Q: What does r2SCAN give for cubic YThRh<sub>6</sub>H<sub>2</sub> (space group #225)?
A: The mass per unit volume is 11.34 g/cc, the energy relative to competing phases is 19 meV/atom, the cohesive energy of the solid is 5.32 eV/atom and the density of states at the Fermi level is 0.65 per eV per atom.

Task: estimate the r2SCAN+D4 result for orthorhombic aluminum oxyhydroxide (AlO(OH)) (space group #31).
Answer: mass per unit volume 3.56 g/cc and energy relative to competing phases 24 meV/atom
In the lab, it shows a density of 3.533 g/cm³ (δ).

Task: estimate the r2SCAN+rVV10 result for Rb2TlSbI6 (space group P-1).
Answer: mass per unit volume 4.55 g/cc and cohesive energy of the solid 2.51 eV/atom

Task: estimate the r2SCAN result for hexagonal YbHF (space group #189).
Answer: mass per unit volume 8.52 g/cc, energy relative to competing phases 55 meV/atom, cohesive energy of the solid 4.06 eV/atom and density of states at the Fermi level 0.25 per eV per atom

Task: estimate the r2SCAN result for BaHf(BO3)2 (space group R-3).
Answer: mass per unit volume 5.53 g/cc, energy relative to competing phases -38 meV/atom and cohesive energy of the solid 6.99 eV/atom

Q: What does r2SCAN give for orthorhombic scandium niobate (ScNbO<sub>4</sub>) (space group #30)?
A: The mass per unit volume is 4.78 g/cc, the energy relative to competing phases is 14 meV/atom and the cohesive energy of the solid is 6.98 eV/atom.

Q: What does r2SCAN+rVV10 give for BaSi2Se5 (space group Pnma)?
A: The mass per unit volume is 4.63 g/cc, the energy relative to competing phases is 41 meV/atom and the cohesive energy of the solid is 4.17 eV/atom.

Task: estimate the r2SCAN result for cubic Tb<sub>2</sub>Pd<sub>6</sub>P (space group #225).
Answer: mass per unit volume 10.40 g/cc, energy relative to competing phases 54 meV/atom and density of states at the Fermi level 0.36 per eV per atom

Task: estimate the r2SCAN result for tetragonal CsPd<sub>2</sub>P<sub>2</sub> (space group #123).
Answer: mass per unit volume 5.54 g/cc, cohesive energy of the solid 3.63 eV/atom and density of states at the Fermi level 0.62 per eV per atom

Task: estimate the r2SCAN result for cubic Sc<sub>4</sub>NiPt<sub>3</sub> (space group #229).
Answer: mass per unit volume 9.90 g/cc, energy relative to competing phases 11 meV/atom, cohesive energy of the solid 5.83 eV/atom and density of states at the Fermi level 0.57 per eV per atom

Q: What does PBEsol give for NaAuF4 (space group P4/mbm)?
A: The mass per unit volume is 5.72 g/cc.
Experimentally, NaAuF4 (KBrF4 type, I4/mcm) has a density of 5.88 g/cm³ (powder, X-ray density).

Q: What does r2SCAN give for orthorhombic Re<sub>2</sub>Pt (space group #62)?
A: The mass per unit volume is 21.44 g/cc, the energy relative to competing phases is 80 meV/atom, the cohesive energy of the solid is 6.98 eV/atom and the density of states at the Fermi level is 0.61 per eV per atom.

Task: estimate the r2SCAN result for tetragonal ordered Mg<sub>0.5</sub>Zn<sub>0.5</sub>Ag (space group #123).
Answer: mass per unit volume 7.59 g/cc, energy relative to competing phases 11 meV/atom, cohesive energy of the solid 2.36 eV/atom and density of states at the Fermi level 0.26 per eV per atom

Q: What does r2SCAN+D4 give for monoclinic Hg<sub>2</sub>Br (space group #12)?
A: The mass per unit volume is 8.12 g/cc.

Q: What does r2SCAN+rVV10 give for Hg3I (space group Cmmm)?
A: The mass per unit volume is 9.79 g/cc, the energy relative to competing phases is 63 meV/atom, the cohesive energy of the solid is 1.00 eV/atom and the density of states at the Fermi level is 0.19 per eV per atom.

Q: What does r2SCAN+rVV10 give for RbICl2 (space group R-3m)?
A: The mass per unit volume is 3.67 g/cc, the energy relative to competing phases is 13 meV/atom and the cohesive energy of the solid is 2.54 eV/atom.

Task: estimate the r2SCAN+rVV10 result for tetragonal ScZrTc (space group #107).
Answer: mass per unit volume 6.54 g/cc, energy relative to competing phases 28 meV/atom, cohesive energy of the solid 5.85 eV/atom and density of states at the Fermi level 0.65 per eV per atom

Q: What does r2SCAN give for trigonal Bi(IO<sub>3</sub>)<sub>2</sub>Cl (space group #143)?
A: The mass per unit volume is 4.70 g/cc, the energy relative to competing phases is 63 meV/atom and the cohesive energy of the solid is 2.86 eV/atom.

Task: estimate the r2SCAN result for hexagonal LaNiIrH<sub>2</sub> (space group #187).
Answer: mass per unit volume 10.37 g/cc, energy relative to competing phases 184 meV/atom, cohesive energy of the solid 4.48 eV/atom and density of states at the Fermi level 0.27 per eV per atom

Task: estimate the r2SCAN result for monoclinic RbTiO<sub>2</sub>(OH) (space group #6).
Answer: mass per unit volume 3.60 g/cc, energy relative to competing phases 47 meV/atom and cohesive energy of the solid 5.12 eV/atom

Q: What does r2SCAN+rVV10 give for BaCN2 (space group I4/mcm)?
A: The mass per unit volume is 4.59 g/cc, the energy relative to competing phases is -432 meV/atom and the cohesive energy of the solid is 5.87 eV/atom.
In the lab, BaCN2 (orthorhombic, Pn21a or Pnma) shows a density of 3.11 g/cm³ (single crystal, X-ray density, X-ray diffraction).

Q: What does r2SCAN give for RaAgAu (space group Pmmm)?
A: The mass per unit volume is 9.58 g/cc, the energy relative to competing phases is 9 meV/atom, the cohesive energy of the solid is 3.10 eV/atom and the density of states at the Fermi level is 0.32 per eV per atom.

Task: estimate the r2SCAN+rVV10 result for monoclinic Sr<sub>3</sub>As<sub>11</sub>P<sub>3</sub> (space group #4).
Answer: mass per unit volume 4.54 g/cc, energy relative to competing phases 41 meV/atom and cohesive energy of the solid 3.45 eV/atom

Q: What does r2SCAN give for YScAu (space group Pnma)?
A: The mass per unit volume is 7.70 g/cc, the energy relative to competing phases is -22 meV/atom, the cohesive energy of the solid is 4.59 eV/atom and the density of states at the Fermi level is 0.61 per eV per atom.

Task: estimate the r2SCAN+rVV10 result for hexagonal LiY<sub>3</sub>SiSe<sub>7</sub> (space group #173).
Answer: mass per unit volume 5.20 g/cc, energy relative to competing phases -5 meV/atom and cohesive energy of the solid 4.90 eV/atom

Task: estimate the r2SCAN+rVV10 result for orthorhombic indium sulfide bromide (InSBr) (space group #59).
Answer: mass per unit volume 4.80 g/cc, energy relative to competing phases 2 meV/atom and cohesive energy of the solid 3.28 eV/atom

Q: What does r2SCAN give for Fe3Mo2S3 (space group Imm2)?
A: The mass per unit volume is 6.48 g/cc, the energy relative to competing phases is 560 meV/atom, the cohesive energy of the solid is 4.25 eV/atom and the density of states at the Fermi level is 0.36 per eV per atom.

Q: What does r2SCAN give for stannite-type CuZn<sub>2</sub>GaS<sub>4</sub>?
A: The mass per unit volume is 4.27 g/cc and the energy relative to competing phases is 3 meV/atom.

Task: estimate the r2SCAN result for rhombohedral ordered Ta<sub>0.5</sub>Nb<sub>0.5</sub>C (space group #166).
Answer: mass per unit volume 11.06 g/cc, energy relative to competing phases 18 meV/atom, cohesive energy of the solid 8.07 eV/atom and density of states at the Fermi level 0.33 per eV per atom

Task: estimate the r2SCAN result for rhombohedral KBi<sub>2</sub>ScO<sub>6</sub> (space group #146).
Answer: mass per unit volume 6.96 g/cc, energy relative to competing phases 20 meV/atom and cohesive energy of the solid 4.56 eV/atom

Task: estimate the r2SCAN+U result for tetragonal MgCrMoO<sub>4</sub> (space group #115).
Answer: mass per unit volume 5.00 g/cc and energy relative to competing phases 10 meV/atom

Q: What does r2SCAN give for tetragonal CuInGe<sub>2</sub>P<sub>4</sub> (space group #82)?
A: The mass per unit volume is 4.51 g/cc, the energy relative to competing phases is 2 meV/atom and the cohesive energy of the solid is 3.65 eV/atom.